Calculated properties

1. Cu (Fm3̄m), N–N interstitial–interstitial complex, 108-site supercell, 2.74 Å apart, sharing 2 host neighbours, each N beside 6 Cu: DFT (r2SCAN) change in total relaxation volume on association of the two defects -0.1 Å³, maximum host-atom displacement 0.18 angstrom, partial charge on nitrogen from Bader analysis -1.19 e, shortest N-Cu interatomic distance 1.89 angstrom